Calculated properties

Sr2Pt3PdAl4 (P-4m2), neutral Al-site vacancy (site 1 of 3), 30-atom cell
functional: PBEsol
density of states within about 0.4 eV of the Fermi level: 0.480 states/eV per atom

Sc3HfAl8 (Cm), neutral Hf-on-Al antisite (site 2 of 4), 36-atom cell
functional: HSE06
density of states within about 0.4 eV of the Fermi level: 0.431 states/eV per atom

Ta3IrRh2 (P4/mmm), neutral Rh-on-Ta antisite (next to 8 Rh and 4 Ta), 24-atom cell
functional: HSE06
density of states within about 0.4 eV of the Fermi level: 0.609 states/eV per atom

Al4N2PAs (Cm)
functional: LDA
density of states within about 0.4 eV of the Fermi level: 0.106 states/eV per atom